First-principles data

- Cu2La3Zn4 (space group C2/m, no. 12): AM05 density of states within about 0.2 eV of the Fermi level 0.850 states/eV per atom
- C3Si2Ti (space group Cmc21, no. 36): r2SCAN density 3.478 g/cm³, mean distance to the nearest neighbour 1.895 Å, lattice constant a 3.162 Å, lattice constant b 16.99 Å, lattice constant c 4.979 Å, mean distance from the Ti site to its 4 nearest neighbours 2.045 Å
- Mg3Ni4Sr2Zn3 (space group P2/m, no. 10): PBEsol formation energy -0.14 eV per atom
- Lu3Ru2Pt (space group P4/mmm): OFR2 density of states within about 0.2 eV of the Fermi level 0.443 states/eV per atom
- AlFeRu2 (space group Fm-3m, no. 225), +1.6% isotropic strain within the (110) plane: PBEsol (remark: not the ground state) orbital moment of the most magnetic element 0.077 μB, energy relative to the unstrained cell 9.012 meV/atom, mean in-plane stress, positive in tension 6.913 GPa
- Al2Ru (space group I4/mmm, no. 139), -1.5% isotropic strain within the (100) plane: r2SCAN lattice constant c 8.312 Å, density 6.383 g/cm³, mean distance to the nearest neighbour 2.575 Å, shortest distance from Ru to its first shell of neighbours 2.575 Å, longest distance from Ru to its first shell of neighbours 3.156 Å, strain normal to the (100) plane 1.109 % [lab value: unstrained Al2Ru (Fddd): density 6.206 g/cm³ (X-ray)]
- URh2Si2 (space group I4/mmm), +1.2% biaxial strain in the (110) plane: PBEsol strain normal to the (110) plane -0.518 %
- Ga2B3N5 (space group Cm): r2SCAN computed band gap 3.45 eV
- AlMn (space group P4/mmm): PBEsol (remark: not the ground state) density of states within about 0.4 eV of the Fermi level 1.402 states/eV per atom, largest spin moment on one atom 1.613 μB [lab value: AlMn (τ, P4/mmm): ordered moment 1.94 μB (for Mn)]
- Br2Cl4IrLi2 (space group P-1, no. 2): LDA computed band gap 0.00 eV
- C6H16O14 (space group P-1): DSH computed smallest direct gap 9.614 eV
- In4PdSc5 (space group P4/mmm, no. 123): PBEsol volume 20.9 Å³ per atom